Computed values

According to r²SCAN, the Σ3 (110) twist grain boundary in rock-salt TiN (remark: not checked against measurements) has a grain boundary energy of 2.566 J/m² and an excess volume per area of 0.82 Å.
At the GGA-PBEsol level, the Σ89 (850)[001] symmetric tilt grain boundary in fcc Rh (remark: not checked against measurements) shows a work of separation of 4.28 J/m².